gaseous RuS3, name: ruthenium trisulfide; ωB97X-D3(BJ); ruthenium–sulfur distance (centre to ligand) 2.024 angstrom; sulfur–ruthenium–sulfur angle 120 degrees